DFT results

Crystal & Space group & Theory & Remark & Result \\
\hline
Zn9Ca3Si2 & Immm, #71 & r2SCAN & - & electronic DOS at the Fermi energy 0.37 per eV per atom \\
Ir4NiCa2Ge3 & P-4m2, #115 & r2SCAN & - & nickel site moment 0.27 Bohr magnetons \\
PtSeS & P3m1 & r2SCAN+rVV10 & - & average Bader volume per Pt atom 17.0 Å^3; average Bader volume per Se atom 22.0 Å^3; average Bader volume per S atom 20.5 Å^3 \\
NiTa2S6 & C2/m, #12 & r2SCAN+rVV10 & - & ratio of absorption cross-section to particle volume for a small sphere suspended in water at wavelengths of 400 to 700 nm 8.2 μm²/μm³; ratio of absorption cross-section to particle volume for a small sphere suspended in water at wavelengths of 700 to 1350 nm 3.9 μm²/μm³ \\
PbNa3Cs3Br8 & R-3m, #166 & r2SCAN+rVV10 & - & average net Bader charge per Cs atom 0.83 e; average net Bader charge per Na atom 0.88 e; average net Bader charge per Pb atom 1.17 e; average net Bader charge per Br atom -0.79 e \\
Co2YB2 & C2/c, #15 & r2SCAN & - & NN B–B separation 1.80 Å; Co–B nearest-neighbor distance 2.00 Å; Y–B nearest-neighbor distance 2.69 Å \\
AlInCu2S4 & I-42m, #121 & r2SCAN shifted to the HSE06 gap & - & long-wavelength refractive index 2.49; high-frequency dielectric constant 6.20; real refractive index (589 nm) 2.71; long-wavelength birefringence 0.040; Δn at 589 nm 0.177; direct absorption edge (α = 1 μm⁻¹) 1.80 eV \\
TbKTeSe & R3m, #160 & HSE06 & 4f levels left out & calculated Eg 2.02 eV \\